Simulation summary

At the strained cells' stresses (r2SCAN) level, Ga2BaSiSe6 (P1, triclinic) shows a P-wave modulus M as provided to AMSET of 51 GPa.
At the strained cells' stresses (r2SCAN) level, magnesium germanium diarsenide (MgGeAs2) (I-42d, tetragonal) (temperature: 900, bands: hse06, carriers: electrons, doping: 19) shows a P-wave modulus M as provided to AMSET of 99 GPa.
According to strained cells' stresses (r2SCAN+rVV10), Sc2GeTe4 (C2/m, monoclinic) (temperature: 600, bands: hse06, carriers: holes, doping: 19) has a P-wave modulus M as provided to AMSET of 76 GPa.
At the strained cells' stresses (r2SCAN) level, SnCdLi2S4 (Pmn21, orthorhombic) shows a P-wave modulus M as provided to AMSET of 61 GPa.
According to strained cells' stresses (r2SCAN), GaAg2BS4 (I-4, tetragonal) has a P-wave modulus M as provided to AMSET of 109 GPa.
According to strained cells' stresses (r2SCAN), HgCu2SiSe2S2 (C2, monoclinic) has a P-wave modulus M as provided to AMSET of 110 GPa.
According to strained cells' stresses (r2SCAN+rVV10), SnBa2Te3 (C2/m, monoclinic) (temperature: 600, bands: hse06, carriers: electrons, doping: 19) has a P-wave modulus M as provided to AMSET of 59 GPa.
According to strained cells' stresses (r2SCAN), Sc3BiS6 (P21/m, monoclinic) has a P-wave modulus M as provided to AMSET of 122 GPa.